First-principles data

Compound  Symmetry  Case  Functional  CBM depth below vacuum [eV]
CdZnSeTe(11-20) slab  P3m1, trigonal  thickness t = 8.5 Å  LAK  3.5